When the reaction Si-CH3 + HCl → Si-Cl + CH4 of one molecule with one Si-CH3 bond in OSG network (SiCOH) of composition Si27C18O45H54 with 1.5 silicon atoms per CH3 group (at one 1.85 Å Si–C linkage selected for a low-energy final state, target Si bonded to 3 O and 1 C, leaving C to 3 H and 1 Si, with Si–C–X angles of 111°, 111° and 111°) is calculated with transition-state theory on r2SCAN+rVV10 (remark: not checked against measurements; the glass is a bond-switching model; no tunnelling or back reaction), the log10 of the attempt frequency in s⁻¹ at 900 °C, including the zero-point energy factor is 12.3.
We ran transition-state theory on r2SCAN+rVV10 on the reaction Si-CH3 + H2 → Si-H + CH4 of one molecule with one Si-CH3 bond in hydrogenated amorphous silicon carbonitride (SiCN:H) with 39% H (modelled as Si36N22C28H54) (at one 1.85 Å bond picked for a low product, with the attacked Si bonded to 2 N and 2 C, and the leaving C to 3 H and 1 Si at angles of 108°, 110° and 114° to the bond) (remark: not checked against measurements; the glass is a bond-switching model; other bonds change too; no tunnelling or back reaction) and found that its log10 of the attempt frequency in s⁻¹ at 25 °C, including the zero-point energy factor is 10.3, its log10 rate coefficient (s⁻¹, molecule already at the bond, 400 °C) is -10.8, its log₁₀ of the pseudo-first-order rate constant per bond in s⁻¹, in equilibrium with gas at 1 bar and 400 °C is -15.0, its log10 of the attempt frequency in s⁻¹ at 400 °C, including the zero-point energy factor is 10.4, its log10 rate coefficient (s⁻¹, molecule already at the bond, 900 °C) is -1.9 and its log₁₀ of the pseudo-first-order rate constant per bond in s⁻¹, in equilibrium with gas at 1 bar and 900 °C is -5.9.
When the reaction Si-O + HF → Si-F + H-O of one molecule with one Si-O bond in borophosphosilicate glass with three B and two P to 14 Si (modelled as Si28B6P4O75) (at one 1.61 Å bond picked as typical, with the attacked Si bonded to 4 O, and the leaving O to 2 Si at an angle of 150° to the bond) is calculated with transition-state theory on r2SCAN+rVV10 (remark: not checked against measurements; the glass is a bond-switching model; no tunnelling or back reaction), the log10 of the attempt frequency in s⁻¹ at 25 °C, including the zero-point energy factor is 12.6, the log10 rate coefficient (s⁻¹, molecule already at the bond, 400 °C) is 1.3, the log₁₀ of the pseudo-first-order rate constant per bond in s⁻¹, in equilibrium with gas at 1 bar and 400 °C is -2.1, the log10 of the attempt frequency in s⁻¹ at 400 °C, including the zero-point energy factor is 11.9, the log10 rate coefficient (s⁻¹, molecule already at the bond, 900 °C) is 5.6 and the log₁₀ of the pseudo-first-order rate constant per bond in s⁻¹, in equilibrium with gas at 1 bar and 900 °C is 1.1.
When the reaction Si-O + HCl → Si-Cl + H-O of one molecule with one Si-O bond in vitreous SiO2 (one representative site, d(Si–O) = 1.62 Å, ∠Si–O–Si = 142°, attacked Si bound to 4 O, leaving O to 2 Si) is calculated with transition-state theory on r2SCAN+rVV10 (remark: not checked against measurements; a learned potential made the glass; no tunnelling or back reaction), the log10 of the attempt frequency in s⁻¹ at 900 °C, including the zero-point energy factor is 11.6.